Calculated properties

tetragonal niobium trialuminide (I4/mmm), dissolved Pd, Δμ_i ≤ 0 and vacancy E_f ≥ 0 as the only bounds on the rich limits, no limits from other compounds / optB86b-vdW on r2SCAN geometries (remark: the same calculation in r2SCAN missed its lab check) / equilibrium E_a for Al-vacancy-assisted diffusion from the ground-state site, Nb-rich: 3.72 eV / equilibrium activation energy for diffusion by the Al vacancy mechanism, relative to its most stable site (Al-rich limit): 5.20 eV
reaction SiH2C(CH3)(NCH3)2* → Me-amd* + SiH2* on Ni/Si-terminated NiSi(010) (axes b < a < c), Me-amd: N,N'-dimethylacetamidinate / RPBE//rev-vdW-DF2 (remark: not checked against measurements) / ΔE of reaction with adsorbates at infinite separation: -1.24 eV